Computed values

Within DFT-r2SCAN, neutral antisite P on the In sublattice (site 2 of 3) in In7PAs6 (R3) (calculated in a cell of 28 atoms) is found to have a mean outward shift of the defect site's first shell of neighbours of -0.097 Å and a largest shift of a host atom of 0.110 Å.